Calculated properties

tetragonal ZrNi5Al4(110) slab [P4/mmm], 4.1 Å thick
functional: N12
work function φ: 4.1 eV

hexagonal CoAl3(0001) slab [P63/mmc], 11.2 Å thick
functional: HSE
work function φ: 3.6 eV